DFT results

Compound & System & Method & Electron affinity [eV] & measured \\
\hline
layered hexagonal aluminum nitride & (101̄0) surface, 11.5 Å film & PBE+D3 & 2.90 & AlN (P63mc): electron affinity 1.9 eV \\
zinc-blende boron phosphide & (110) surface, 9.6 Å film & GGA-PBEsol & 5.18 & - \\